DFT results

When neutral antimony on the boron site in In2BSbAs2 in Cm (30-atom cell) is calculated with r2SCAN+rVV10, the calculated max. energy gap near EF is 0.358 eV and the calculated highest occupied to lowest unoccupied eigenvalue gap is 0.358 eV. When Co3Pd in Imm2 is calculated with SevenNet-0 (machine-learned potential), the E_form is 0.07 eV atom⁻¹. When a sheet of MoW3S8 in R3m (2 layers) is calculated with r2SCAN+D3(BJ), the electron band mass is 0.36 m₀. We ran DFT-LDA on NbW2CN2 in P-6m2 (remark: without LO-TO splitting) and found that its highest optical phonon frequency at Γ is 712 cm⁻¹. We ran DFT (PBEsol) on a substitutional thallium impurity at the lead site in Pb2ZrTiO6 in Pmm2 (1 in 8) and found that its calculated max. energy gap near EF is 1.987 eV and its calculated highest occupied to lowest unoccupied eigenvalue gap is 0.000 eV. We ran MACE-MPA-0+D3(BJ) (machine-learned potential) on a neutral vacant gallium site (next to 1 As and 3 P) in Ga3Al2P4As in Imm2 (30-atom cell, from the pure elements) and found that its E_form is 3.07 eV. We ran SevenNet-l3i5 (machine-learned potential) on the (11-20) facet of CuCrS2 in R3m (6.9 Å film) and found that its surface energy γ is 0.50 J/m^2. We ran MACE-MPA-0 (machine-learned potential) on neutral selenium on the molybdenum site in NbMoSe4 in Cm (36-atom cell, from the pure elements) (remark: doubtful: it includes the strain energy of another functional's geometry) and found that its E_form is 3.67 eV.